Calculations on Nb substituting for Ti in Ta3TiC4 [Pm-3m] (1 in 4) with GGA-PBE yield a cell length a of 4.456 angstrom, an average distance from the impurity site to the 6 nearest atoms of 2.259 angstrom and a volume change per atom of 0.524 %.
Calculations on the neutral point defect Y(Zn) in spinel Y2ZnS4 (28 atoms per supercell, pure elements as reference) with MACE-MPA-0 (machine-learned potential) yield an E_f of -2.36 eV.